Computed values

cubic Zn3Ta3N (space group Fd-3m); r2SCAN; orbital-resolved DOS at EF for Ta 5d (eV⁻¹ per Ta atom) 0.94; orbital-resolved DOS at EF for Zn 3d (eV⁻¹ per Zn atom) 0.023; orbital-resolved DOS at EF for N 2p (eV⁻¹ per N atom) 0.18
tetragonal Ga4CuPt3Ba2 (space group P-4m2); r2SCAN; interband imaginary permittivity ε″ at 0.5 eV 73; interband imaginary permittivity ε″ at 0.75 eV 53; interband imaginary permittivity ε″ at 1 eV 32; interband imaginary permittivity ε″ at 1.25 eV 23; interband imaginary permittivity ε″ at 1.5 eV 23; interband imaginary permittivity ε″ at 2 eV 15
Y2Rh2Sn (space group Immm); r2SCAN; formation energy from the elements -0.90 eV per atom
Sr2CaPd7B2 (space group R-3m); r2SCAN; Vzz(Sr) -1.65 ×10²¹ V/m²; ηQ(Sr) 0.00; magnitude of the Sr quadrupole coupling constant 12.2 MHz; maximum strontium nuclear quadrupole resonance (NQR) frequency 2.03 MHz; Vzz(Ca) 4.00 ×10²¹ V/m²; ηQ(Ca) 0.00
orthorhombic Mo6Nb5Ti (space group Immm); r2SCAN; atomic volume 16.5 A^3/atom
orthorhombic Ga2ZrHf (space group Amm2); r2SCAN; atomic volume 18.9 A^3/atom
orthorhombic CuRhZr (space group Imm2); r2SCAN; ε′(633 nm) 9.7; imaginary dielectric function ε2(633 nm) 16
tetragonal Pd5RhBa8 (space group I-4); r2SCAN; Ba 5p PDOS per atom integrated over occupied states 6.0; centre of gravity of the occupied Ba 5p states with respect to the Fermi energy -13.93 eV; Rh 4d PDOS per atom integrated over occupied states 9.1; centre of gravity of the occupied Rh 4d states with respect to the Fermi energy -1.40 eV; Pd 4d PDOS per atom integrated over occupied states 9.7; centre of gravity of the occupied Pd 4d states with respect to the Fermi energy -2.59 eV
orthorhombic PdSr2Ge (space group Amm2); r2SCAN; mean ε2 over 800–2500 nm (interband only, no Drude term) 11
cubic InCuPdZr (space group F-43m); r2SCAN; reflectivity at 450 nm 39 %; reflectivity at 550 nm 39 %; reflectivity at 633 nm 48 %; reflectivity at 650 nm 50 %
monoclinic Y2CO (space group C2/c); r2SCAN; interband imaginary permittivity ε″ at 0.5 eV 12; interband imaginary permittivity ε″ at 0.75 eV 11; interband imaginary permittivity ε″ at 1 eV 9.2; interband imaginary permittivity ε″ at 1.25 eV 8.0; interband imaginary permittivity ε″ at 1.5 eV 7.2; interband imaginary permittivity ε″ at 2 eV 6.1
La2Co3PtAs4 (space group P-4m2); r2SCAN; Vzz(La) -1.68 ×10²¹ V/m²; ηQ(La) 0.69; magnitude of the La quadrupole coupling constant 8.37 MHz; maximum lanthanum nuclear quadrupole resonance (NQR) frequency 1.70 MHz